Calculated properties

Gd4ZrNiBi9 (P2/c) | PBE+U | calculated gap between occupied and unoccupied bands at the sampled k-points (may overestimate the band gap, reported as 0 below 0.1 eV): 0.00 eV
BaPbSn$_{2}$O$_{6}$ (No. 107), on the lattice of BaPbTi2O6 | revTPSS (remark: doubtful) | harmonic average of the effective mass of holes over crystal directions: 1.134 m_0
ordered Sc$_{0.25}$Al$_{0.75}$N (No. 156), at 16 GPa | GW (G0W0@PBE) | calculated E$_{g}$^dir: 4.457 eV
Ge2CO2 (I-4m2), -1.6% biaxial strain in the (001) plane | PBE+D3(BJ) | wavenumber of the lowest-lying optical phonon at the Brillouin zone centre (negative if imaginary): 161.9 1/cm | mean clamped-ion dielectric constant: 4.832
NbW$_{3}$ (No. 221) | r2SCAN meta-GGA (remark: doubtful: it includes the strain energy of another functional's geometry) | E$_{form}$: 0.55 eV/atom
ordered Sn$_{0.5}$Ge$_{0.5}$ (No. 186) | SevenNet-l3i5 (machine-learned potential) | structural energy difference relative to the F222 form: -147.7 meV per atom
Mo6Mn6P7 (P-6) | GGA-PBE | mean atomic volume: 13.2 Å^3/atom
BaSi$_{6}$N$_{8}$ (No. 44), -1% biaxial strain in the (100) plane | r2SCAN meta-GGA | effective mass of electrons: 1.23 m_0
PbHfNP, sheet, -1.5% biaxial strain in its plane | GGA-PBE (remark: doubtful) | energy relative to the unstrained structure: 0.699 meV per atom
V2WMoS8 (P3m1) | GGA-PBE | magnetization M: 0.13 μB/atom
MgPbS$_{2}$ (No. 123) | PET-OMat-S (machine-learned potential) | G$_{VRH}$: 34.45 GPa | Hill-averaged Young's modulus: 86.42 GPa | stiffness matrix element C11: 101.5 GPa | stiffness matrix element C12: 54.39 GPa | stiffness matrix element C13: 20.09 GPa | stiffness matrix element C33: 135.8 GPa
CdSnSi$_{2}$O$_{7}$ (No. 5) | revPBE | mean atomic volume: 12.6 Å^3/atom